Simulation summary

Formula	System	Theory	Remark	Initial-state zinc 1s core-electron binding energy minus its mean value in the film without defects [eV]	Initial-state Zn 1s core-level binding energy shift relative to the same atom in the defect-free structure [eV]
a-InZnO (In:Zn = 1:2)	Zn atom (bonded to 4 O; 2.77 Å from the defect) at an O vacancy (charge +2; the missing O was bonded to 3 Zn; nearest metals Zn at 2.1 Å, Zn at 2.2 Å, Zn at 2.8 Å, Zn at 2.8 Å and Zn at 3.2 Å)	DFT (r2SCAN)	not checked against measurements; a learned potential made the glass; without the cell's charged background, about 0.2 eV higher per unit of positive charge; with the core hole its sign may differ	0.21	0.12
a-GaZnO (Ga:Zn = 1:2)	Zn atom (bonded to 4 O; 3.37 Å from the defect) at an O vacancy (charge 0; the missing O was bonded to 4 Zn; nearest metals Zn at 1.4 Å, Zn at 1.4 Å, Zn at 1.7 Å, Zn at 3.1 Å and Zn at 3.4 Å)	DFT (r2SCAN)	not checked against measurements; a learned potential made the glass; with the core hole its sign may differ	-0.47	-0.38
amorphous In-Zn oxide (In:Zn = 1:5)	Zn atom (bonded to 4 O; 3.31 Å from the defect) at an O vacancy holding one H (charge -1; as H on metal; the missing O was bonded to 1 In and 3 Zn; nearest metals Zn at 1.7 Å, Zn at 1.9 Å, In at 2.1 Å, Zn at 2.6 Å and Zn at 2.9 Å)	DFT (r2SCAN)	not checked against measurements; a learned potential made the glass; it may ionize in a larger cell; metals trap two of the electrons, and in HSE06 such forms are almost never as stable as charge +1; without the cell's charged background, about 0.2 eV higher per unit of positive charge; with the core hole its sign may differ	-0.05	0.24
a-GaZnO (Ga:Zn = 1:5)	Zn atom (bonded to 4 O; 3.73 Å from the defect) at interstitial H (charge +1; as a hydroxyl; nearest metals Zn at 2.3 Å, Zn at 2.3 Å, Zn at 2.5 Å, Zn at 2.6 Å and Zn at 2.6 Å)	DFT (r2SCAN)	not checked against measurements; a learned potential made the glass; without the cell's charged background, about 0.2 eV higher per unit of positive charge; with the core hole its sign may differ	0.07	0.40
amorphous oxide with a metal composition of In:Ga:Zn = 1:2:1	Zn atom (bonded to 4 O; 2.31 Å from the defect) at an O vacancy (charge +2; the missing O was bonded to 1 In, 1 Ga and 1 Zn; nearest metals In at 2.1 Å, Zn at 2.3 Å, Ga at 2.6 Å, Ga at 3.7 Å and Ga at 3.9 Å)	DFT (r2SCAN)	not checked against measurements; a learned potential made the glass; without the cell's charged background, about 0.2 eV higher per unit of positive charge; with the core hole its sign may differ	0.33	0.66